Calculated properties

Q: What does r2SCAN+rVV10 give for the reaction O-InMe(dmp)* + H2O → O-In(OH)(dmp)* + CH4 (co-reactant's ligand exchange; following O-H* + InMe2(dmp) → O-InMe(dmp)* + CH4; the grafted In is bonded to two OH of the surface; dmp = 3-dimethylaminopropyl) on hydroxylated rutile SnO2(110), with 4.7 terminal OH and 4.7 bridging OH per nm² (1.29 nm² cell) (remark: sensitive to the slab's thickness)?
A: The In-O internuclear distance across the new bond in the optimized product structure is 2.06 Å.